{"compound": "dehydrated a-SiO2 (strained, exposed Si sites, 1.4 free OH nm⁻²)", "system": "C atom (bonded to H and 2 C; C-C 1.36 to 1.44 Å; one of 2 alike) of intact adsorbed MgCp2, areal coverage of 0.69 per square nanometer", "method": "PBEsol ΔSCF on r2SCAN+rVV10 geometries", "remark": "its lab check passed, but had no case like this; one small patch, and a learned potential made the glass; the surface is metastable, as it has a lower form; partly dissociated, with a bond stretched by over 18%; at best metastable, as a reacted form is lower", "C 1s BE (vs. E_vac of the adsorbate-free surface, one-point calibration to experiment) [eV]": 290.75}
{"compound": "aqueous [VO(C2H3O2)(H2O)4]⁺", "system": "distorted octahedral, doublet, ligand bound by 1 carboxyl O; ligand, in any protonation state: acetate", "method": "B3LYP-D4/C-PCM with no outer waters", "largest harmonic vibrational wave number ν̃ [cm⁻¹]": 3829}
{"compound": "wurtzite aluminum nitride", "system": "N self-interstitial next to Ga incorporated on the Al sublattice (N_i–Ga_Al), charge +1, spin 1, about Cs symmetry, nucleus: N with 4 Al at 1.84 to 1.91 Å, 3.63 Å from the atom with the most spin, mean of 2 alike", "method": "HSE06 hybrid DFT", "integrated p spin density inside the atomic PAW sphere [electrons]": 0.018}
{"compound": "Zn interstitial in a-Zn2SiO4", "system": "in charge state +2, mean value across supercells", "method": "r2SCAN meta-GGA", "remark": "not checked against measurements; a learned potential made the glass", "effective migration barrier over 10 Å, measured from the lowest site [eV]": 1.93}
{"compound": "corundum (alumina)", "system": "Zr incorporated on the Al sublattice next to La incorporated on the Al sublattice (Zr_Al–La_Al), lowest formation energy configuration for each q", "method": "r2SCAN meta-GGA", "remark": "the supercell may bias an open shell's anisotropy; not checked against measurements", "lowest principal value of the defect elastic dipole, q = -1, Fermi energy at the valence-band maximum (expansion positive) [eV]": 37.7, "intermediate principal value of the elastic dipole tensor (positive = expansive) for charge state -1, Fermi level at the VBM [eV]": 58.8, "largest eigenvalue of the defect force-dipole tensor at charge -1, with the Fermi level at the valence band edge (positive when the defect expands the lattice) [eV]": 68.6}
{"compound": "amorphous indium gallium zinc oxide with an atomic ratio of In:Ga:Zn = 4:1:1", "system": "In atom (bonded to 5 O; to 6 O without the defect; 2.16 Å from the defect) at an O vacancy holding one H (charge -1; as H on metal; the missing O was bonded to 2 In, 1 Ga and 1 Zn; nearest metals Zn at 2.0 Å, In at 2.2 Å, In at 2.3 Å, Ga at 2.5 Å and Ga at 3.3 Å)", "method": "LAK on r2SCAN geometries", "remark": "such values missed their lab check, which had only other elements; a learned potential made the glass; it may ionize in a larger cell; metals trap two of the electrons, and in HSE06 such forms are almost never as stable as charge +1", "quadrupole coupling constant C_Q of ¹¹⁵In [MHz]": -106}
{"compound": "the aqueous half-reaction [WO2Cl2(OH)2]²⁻ + e⁻ ⇌ [WO3Cl2]³⁻ + H2O", "method": "r2SCAN-D4/SMD//B3LYP-D4 with no outer waters and a literature proton hydration energy", "remark": "the same calculation in ωB97M-V/SMD missed its lab check; the method's mean absolute error on like measurements is 0.26 V", "standard electrode potential relative to the standard hydrogen electrode (SHE) [V]": -2.69}
{"compound": "O vacancy with added 2 H near the interface of SiO2 on Si(001) (model 3)", "system": "depth in Si = 0.3 Å, relative to interface 1", "method": "HSE06 hybrid DFT", "remark": "one site in one model; a metastable level; this method missed its lab check", "(+2/+1) charge transition level above the Si VBM [eV]": 0.21}
{"compound": "the reaction SiI3N(C(CH3)(NCH3))(CH3)* → SiI2N(C(CH3)(NCH3))(CH3)* + I* on Ni/Si-terminated NiSi(010) (axes b < a < c)", "method": "r2SCAN+rVV10//rev-vdW-DF2", "remark": "the same calculation in rev-vdW-DF2 missed its lab check", "ETS relative to the gas-phase reactant [eV]": -2.00}
{"compound": "amorphous Ga-Zn mixed oxide with a molar Ga-to-Zn ratio of 1:1", "system": "nearest metal to an H on metal at an O vacancy holding one H (charge -1; with two electrons trapped on metals)", "method": "r2SCAN ΔSCF", "remark": "not checked against measurements; a learned potential made the glass; without the cell's charged background, about 0.2 eV higher per unit of positive charge; some sites may ionize in a larger cell; some sites include a lasting rearrangement of the glass", "average Ga 2p binding energy shift for 11 sites occupied by Ga, with respect to the Ga average in the defect-free film [eV]": -0.09, "lowest shift in Ga 2p core-electron binding energy (ΔCEBE) among 11 gallium sites, measured from the gallium mean in the defect-free film [eV]": -0.59, "Ga 2p binding energy minus its mean over Ga atoms in the defect-free film, highest of 11 sites where the atom in question is Ga [eV]": 0.54}
{"compound": "Ce-doped antipolar orthorhombic Pbca ZrO2 with 12.5% of the cation sites occupied by Ce", "system": "on a (001) polar-phase template at -2% epitaxial strain, in its own energetically favored orientation, one Zr28Ce4O64 quasirandom configuration", "method": "DFT (PBEsol)", "remark": "not checked against measurements", "relative energy with respect to the ferroelectric Pca2_1 film [meV per formula unit]": -29.4}
{"compound": "wurtzite gallium nitride", "space_group": "P63mc", "system": "Ga vacancy next to Zn incorporated on the Ga sublattice (V_Ga–Zn_Ga), charge -1, spin 3/2, about C1 symmetry, nucleus: N with 3 Ga at 1.93 Å, 3.6 Å from the atom with the most spin", "method": "r2SCAN on HSE06 geometries", "remark": "in a test radical the isotropic part was over 25% off the all-electron value", "isotropic ¹⁴N hfcc [MHz]": 19.4, "¹⁴N anisotropic hyperfine constant b (A∥ = a + 2b) [MHz]": 12.0}
{"compound": "cubic molybdenum (Mo)", "space_group": "Im-3m", "system": "Ti-P complex formed by replacing two Mo atoms with one Ti and one P, 108-site cell, d = 5.22 Å (sites 5.23 Å apart), no host neighbours in common", "method": "r2SCAN meta-GGA", "shortest phosphorus-molybdenum distance [Å]": 2.72, "offset Δr(P) from the lattice site [Å]": 0.01}
{"compound": "gaseous S(OH)2", "system": "name: dihydroxosulfur", "method": "binary-encounter-Bethe (BEB) theory on G0W0 levels//ωB97X-D3(BJ)", "remark": "not checked against measurements", "electron-impact total ionization cross section (TICS) at 10 eV [Å²]": 0.0932, "electron-impact total ionization cross section (TICS) at 12 eV [Å²]": 0.410, "electron-impact total ionization cross section (TICS) at 15 eV [Å²]": 1.10, "electron-impact total ionization cross section (TICS) at 20 eV [Å²]": 2.55, "electron-impact total ionization cross section (TICS) at 30 eV [Å²]": 4.82, "electron-impact total ionization cross section (TICS) at 50 eV [Å²]": 6.88}
{"compound": "amorphous Ga-Zn mixed oxide with a molar Ga-to-Zn ratio of 1:2", "system": "O atom (bonded to 1 Ga and 2 Zn; 3.10 Å from the defect) at an O vacancy holding two H (charge 0; as two H on metals; the missing O was bonded to 1 Ga and 3 Zn; nearest metals Ga at 1.7 Å, Zn at 2.2 Å, Zn at 2.4 Å, Zn at 2.5 Å and Zn at 3.3 Å)", "method": "r2SCAN meta-GGA", "remark": "such values missed their lab check; a learned potential made the glass; includes a lasting rearrangement of the glass", "¹⁷O quadrupolar coupling constant C_Q [MHz]": 4.45, "EFG asymmetry parameter η": 0.70}
{"compound": "Br-covered Si(001)-2×1", "system": "neutral S atom on Si's site, 2.36 nm² cell", "method": "r2SCAN+rVV10", "remark": "this method missed its lab check; the dopant has lost some of that site's bonds", "E_seg(9→2), negative = favourable [eV]": -0.26}
{"compound": "the aqueous cleavage of the Si-N bond of Si(SiH3)3-NHSiH3 (a cluster model of silicon-rich nitride) by water", "system": "3 further explicit waters, in pure water, an alternative to the lowest path found, direct path with no adduct", "method": "ωB97M-V/SMD//B3LYP-D4", "remark": "this method missed its lab check; ωB97M-V's Si-N barriers are far below those from measured etch rates", "Δ‡G at 25 °C (greatest increase from the reactants or any preceding local minimum) [kJ mol⁻¹]": 103.8}
{"compound": "ML SnSe2/ML In2Te3 vdW heterostructure (In2Te3 in the polar α-In2Se3 phase)", "system": "2×2 top layer, 30° interlayer rotation, √3×√3 polar bottom layer strained to fit, its intrinsic dipole pointing to SnSe2 above its fourfold side", "method": "rev-vdW-DF2", "remark": "not checked against measurements; rough, as the gap is nearly or fully closed", "VB edge position relative to E_vac on the upper side [eV]": -5.442, "vacuum-aligned CBM (top-side vacuum reference) [eV]": -5.530}
{"compound": "amorphous Si2N2O with 1.7 × 10¹⁴ NH2/cm², 3.4 × 10¹⁴ OH/cm² and 3.4 × 10¹⁴ NH/cm²", "system": "etch step (*O)Si(OH)3 + H2O(g) → *OH + Si(OH)4(g) (H2O breaking the last Si-O back bond; once the site has reacted with 2 H2O), scission of the 1.62 Å bond at the Si with starting Si-O bonds of 1.62, 1.62, 1.63 and 1.63 Å, in-plane cell area 1.18 nm²", "method": "HSE06-D3(BJ)//r2SCAN+rVV10", "remark": "not checked against measurements; its edge-sharing tetrahedra may be unusually reactive; one patch of a glass that a learned potential made; one site of one small amorphous model; the surface is metastable, as it has a lower form", "overall reaction energy (isolated reactants to isolated products) [eV]": 0.95, "relative energy of the adsorbed product state (separated reactants = 0) [eV]": -0.14, "desorption energy of the gas-phase product [eV]": 1.09}
{"compound": "amorphous InSnO_x with In/Sn = 9/1 (atomic ratio)", "method": "r2SCAN meta-GGA", "remark": "a learned potential made the glass; this method missed its lab check", "density [g/cm³]": 6.94}
{"compound": "HfSi2", "space_group": "Cmcm", "system": "free-standing 0.47 nm thick (110) film, 8 atomic layers, both faces Si-terminated and cut 0.38 Å above the next Si layer, 300 K, current along [1-10]", "method": "PBEsol on rescaled r2SCAN geometries", "remark": "not checked against measurements", "ballistic conductance per unit width [G₀/nm]": 2.25, "ballistic electrical conductance divided by cross-section area [×10¹⁵ S/m²]": 0.371, "ballistic conductance per area normalized to the bulk value": 1.44, "fraction of bulk conductivity at the same constant scattering time": 1.21}
{"compound": "tetragonal (P42/nmc) ZrO2 doped with 6.25 at.% Sn (cation basis)", "system": "on a (111) polar-phase template at +2% epitaxial strain, in its own energetically favored orientation, one Zr30Sn2O64 quasirandom configuration", "method": "DFT (PBEsol)", "remark": "not checked against measurements; the tetragonal cell is distorted, and is tetragonal only on average", "short lattice constant of the pseudocubic cell [Å]": 5.102, "intermediate pseudocubic lattice parameter [Å]": 5.104, "pseudocubic long-axis length [Å]": 5.239}
{"compound": "β-Si3N4(0001) functionalized with 6.0 OH and 6.0 NH per square nanometer", "system": "reaction O-H* + AlMe3 → O-AlMe2* + CH4 (first ligand exchange), 1.50 nm² surface cell", "method": "transition-state theory on HSE06-D3(BJ)//r2SCAN+rVV10 with a ωB97M-V cluster correction", "remark": "r2SCAN+rVV10 missed its lab check on barriers", "log10 of the first-order rate constant in s⁻¹ for barrier crossing from the adsorbed state at 400 °C": 7.6}
{"compound": "amorphous In-Zn mixed oxide with a molar In-to-Zn ratio of 1:5", "system": "In atom (bonded to 5 O; 3.08 Å from the defect) at an O vacancy holding two H (charge 0; as two H on metals; the missing O was bonded to 4 Zn; nearest metals Zn at 1.7 Å, Zn at 2.0 Å, Zn at 2.1 Å, Zn at 2.6 Å and In at 3.1 Å)", "method": "r2SCAN meta-GGA", "remark": "not checked against measurements; a learned potential made the glass; with the core hole its sign may differ", "initial-state In 1s binding energy relative to the average for indium in the defect-free film [eV]": 0.00, "In 1s BE shift (initial state only, same atom, defective minus pristine) [eV]": -0.30}
{"compound": "germanium interfacial diffusion at the coincidence-lattice interface of Cu(111) against Ta-terminated WC-type TaN(0001)", "system": "periodic interface cell with 4:3 surface cells, 30° between the lattices, TaN strain -0.6% × -0.6%", "method": "r2SCAN meta-GGA", "remark": "this method missed its lab check; an idealized interface", "energy barrier for migration along [-101] of the pair formed by Ge on a Cu site and a Cu vacancy [eV]": 0.62, "energy barrier for migration along [1-21] of the pair formed by Ge on a Cu site and a Cu vacancy [eV]": 0.62}
{"compound": "interstitial H atom near the interface of HfO2 with GaAs(110)", "system": "1.9 Å into the GaAs from interface 2, the lower (110) face of GaAs against HfO2, bonded to 1 As + 1 Ga at charge +1, bonded to 1 Ga at charge -1, Fermi level at the VBM of GaAs, against H2 molecules", "method": "HISS", "remark": "one site in one model; its depth differs with its charge; not checked against measurements", "E_f (q = +1) [eV]": 0.63}
{"compound": "zinc-blende indium phosphide", "system": "O incorporated on the P sublattice next to O incorporated on the P sublattice (O_P–O_P), charge +1, spin 1/2, about Cs symmetry, nucleus: O with 3 In at 2.21 Å, part of the defect, 3.05 Å from the atom with the most spin", "method": "HSE06 hybrid DFT", "remark": "this charge is never the stable one", "integrated p spin density inside the atomic PAW sphere [electrons]": 0.027}
{"compound": "cubic cadmium telluride (CdTe)", "space_group": "F-43m", "system": "H_i at the 30° Cd-core Shockley partial, Burgers vector 1/6⟨112⟩, line along ⟨110⟩, glide plane (111), core structure: glide set, unreconstructed, one defect per 18.5 Å of line", "method": "r2SCAN meta-GGA", "remark": "this method missed its lab check in Si; includes the potential of a charged line, which depends on the cell", "binding energy to the dislocation (positive = attractive) at a Fermi level 0.36 eV above the VBM [eV]": 0.37, "binding energy to the dislocation (positive = attractive) at a Fermi level 1.12 eV above the VBM [eV]": 1.68}
{"compound": "hydroxylated (001) face of anatase-phase TiO2 bearing 4.7 terminal OH groups per square nanometer", "system": "Ga atom (in C2H6Ga; bonded to 2 C, and to 2 O of the surface) of the adsorbed product of the step O-H* + GaMe3 → O-GaMe2* + CH4, areal coverage of 0.78 per square nanometer", "method": "HSE06 ΔSCF on r2SCAN+rVV10 geometries", "remark": "its lab check passed, but had no case like this; the real surface's full reconstruction is left out; its calibration, in a metal, may not carry over; the product may have lower forms", "Ga 2p3/2 BE (vs. E_vac of the adsorbate-free surface, one-point calibration to experiment) [eV]": 1122.31}
{"compound": "(0001) facet of LaF3", "system": "ligand transfer F* + MoO2Cl2 → Cl* + MoO2FCl, which hands Cl to a top La atom (originally bonded to 9 F), surface unit cell of 1.33 nm²", "method": "ωB97M-V//r2SCAN+rVV10", "remark": "not checked against measurements", "adsorption energy before reaction (negative if bound) [eV]": -1.42}
{"compound": "cubic yttrium oxide", "system": "N incorporated on the O sublattice next to Hf incorporated on the Y sublattice (N_O–Hf_Y), charge -1, spin 1/2, on the Y site with 6 O at a mean 2.28 Å, about C1 symmetry, nucleus: O with 4 Y at 2.21 to 2.28 Å, 4.15 Å from the atom with the most spin", "method": "PBEsol on HSE06 geometries", "¹⁷O isotropic hyperfine coupling constant [MHz]": -13.0, "anisotropic part b of the ¹⁷O hyperfine interaction (A∥ = a_iso + 2b) [MHz]": -2.73, "eQV_zz/h at the ¹⁷O nucleus [MHz]": -0.84, "∫(ρ↑ − ρ↓) dV over the atom's Voronoi cell [electrons]": 0.057}
{"compound": "gaseous GeMe3(iPr)", "system": "name: isopropyltrimethylgermane", "method": "binary-encounter-Bethe (BEB) theory on Hartree-Fock orbitals with an ωB97M-V threshold", "remark": "this method missed its lab check", "maximum of the total ionization cross section σ_ion(E) for electron collisions [Å²]": 20.4}